Calculated properties

When the gas-phase dissociation SbH2(NH2) → SbH(NH2) + H is calculated with PBE0-D3(BJ)//ωB97X-D3(BJ) (remark: not checked against measurements), the bond dissociation energy at 0 K is 2.59 eV.
We ran PBE0-D3(BJ)//ωB97X-D3(BJ) on the gas-phase dissociation SiMe3(dmae) → SiMe2(dmae) + CH3 (dmae: 2-dimethylaminoethoxo) (remark: not checked against measurements) and found that its bond dissociation energy at 0 K is 3.77 eV.